Calculated properties

Compound, Space group, Case, Theory, Result
Sn4SbAsSe2, No. 10, -, r2SCAN+rVV10, wavelength at the reflectance minimum 500 nm; dip reflectance 66 %
RhPtZn2, No. 225, -, r2SCAN, atomic volume 13.6 A^3/atom
C28H24N2O2S, C2, -, r2SCAN+rVV10, rigidity modulus 3.2 GPa; Young's modulus 8.8 GPa; Poisson's ratio σ 0.38; crystal density 1.40 g cm⁻³; incompressibility K 11.7 GPa; universal anisotropic index 6.2
LiTl2SrBr5, No. 36, -, r2SCAN shifted to the HSE06 gap+SOC, n(0) 2.01; ion-clamped dielectric constant 4.04; real part of the complex refractive index at 589 nm 2.09; static electronic birefringence 0.064; birefringence at 589 nm 0.077; Abbe number V_d 16
SrMgSn2Se4, No. 10, -, r2SCAN+rVV10, energy above the ground-state hull 119 meV/atom; cohesive energy per atom 3.77 eV atom⁻¹; crystal density 5.19 g cm⁻³; formation energy with SOC -1.079 eV atom⁻¹
LaNi3GaB, No. 191, -, r2SCAN, small-sphere absorption in water over the 400–700 nm range 16 μm²/μm³; small-sphere absorption in water over the 700–1350 nm range 7.7 μm²/μm³
Sc3AuC, No. 174, -, r2SCAN, real part of the dielectric constant at a wavelength of 633 nm 1.9; imaginary part of the dielectric constant at a wavelength of 633 nm 14
InAlCrF6, C2, -, r2SCAN+U, atomic volume 16.0 A^3/atom
Zr3Ni7As4, No. 12, -, r2SCAN, "ω_p 2.07 eV; v_F,rms 2.05 ×10⁵ m/s; λ × ρ_0 26.4 ×10⁻¹⁶ Ω m²; minimum plasma energy ħω_p 1.60 eV; Drude plasma energy (maximum over directions) 2.35 eV; ρλ product along the best axis 21.9 ×10⁻¹⁶ Ω m²"
YMg14Zr, No. 187, -, r2SCAN, formation energy 0.04 eV atom⁻¹
Au7Sn3, No. 12, Sn-119 Mossbauer data, r2SCAN, mean isomer shift δ with respect to CaSnO3 or SnO2 2.41 mm/s
Fr2KAgF6, No. 225, -, r2SCAN, m_e* (DOS) 25 m₀; effective conduction band density of states (300 K) 3.1e+21 per cm³; spacing of the two lowest conduction bands in the spin channel of the CBM 0.00 eV; hole density-of-states effective mass 36 m₀; effective valence band density of states (300 K) 5.4e+21 per cm³; separation of the two highest valence bands in the VBM spin channel 0.00 eV